Y2SBr2 (space group R-3m); r²SCAN+rVV10; mean in-plane plasma energy ħω_p 3.11 eV
CClY (space group C2/m); r²SCAN+rVV10; mean in-plane plasma energy ħω_p 4.84 eV
LuTe5 (space group P4/nmm); r²SCAN+rVV10; mean in-plane plasma energy ħω_p 8.50 eV
C4Cl4ThY3 (space group Cm); r²SCAN+rVV10; mean in-plane plasma energy ħω_p 4.37 eV